Formula; Symmetry; Theory; Result
EuMoO4Br; P-1, No. 2; r2SCAN; "ρλ figure of merit along the worst transport axis 694 ×10⁻¹⁶ Ω m²; spin polarisation of the current -92 %"
SrY(BO3)2; R-3; r2SCAN; "ρλ figure of merit along the worst transport axis 117 ×10⁻¹⁶ Ω m²; spin polarisation of the current -100 %"
Ni12AlB5; Immm, No. 71; r2SCAN; ρλ figure of merit along the worst transport axis 21.8 ×10⁻¹⁶ Ω m²
ScHf2Pt2; P4/mbm, No. 127; r2SCAN; ρλ figure of merit along the worst transport axis 18.8 ×10⁻¹⁶ Ω m²
FeRh3Ga2; P4/mmm, No. 123; r2SCAN; "ρλ figure of merit along the worst transport axis 30.3 ×10⁻¹⁶ Ω m²; spin polarisation of the current 61 %"
NiIrGe; Pnma, No. 62; r2SCAN; "ρλ figure of merit along the worst transport axis 18.1 ×10⁻¹⁶ Ω m²; spin polarisation of the current 19 %"
Au2Zn2In; I4/mmm, No. 139; r2SCAN; ρλ figure of merit along the worst transport axis 12.3 ×10⁻¹⁶ Ω m²
Sr5Pd2Ga; I4/mcm; r2SCAN; ρλ figure of merit along the worst transport axis 56.1 ×10⁻¹⁶ Ω m²
BaSn2Bi; Cm, No. 8; r2SCAN+rVV10; ρλ figure of merit along the worst transport axis 42.0 ×10⁻¹⁶ Ω m²
Pd2Cu2As; C2/c, No. 15; r2SCAN; ρλ figure of merit along the worst transport axis 21.1 ×10⁻¹⁶ Ω m²
VSnSb; Fddd; r2SCAN; ρλ figure of merit along the worst transport axis 55.7 ×10⁻¹⁶ Ω m²
LaScAu4In2; R-3m, No. 166; r2SCAN; ρλ figure of merit along the worst transport axis 15.8 ×10⁻¹⁶ Ω m²
Ti3MoCo2; P4/mmm; r2SCAN; ρλ figure of merit along the worst transport axis 64.9 ×10⁻¹⁶ Ω m²
W2Ir9Pt; P4/mmm; r2SCAN; ρλ figure of merit along the worst transport axis 19.6 ×10⁻¹⁶ Ω m²
Sc3RhZn8; R3m; r2SCAN; ρλ figure of merit along the worst transport axis 68.0 ×10⁻¹⁶ Ω m²
Fe2RhPt2; C2/m, No. 12; r2SCAN; "ρλ figure of merit along the worst transport axis 13.4 ×10⁻¹⁶ Ω m²; spin polarisation of the current 48 %"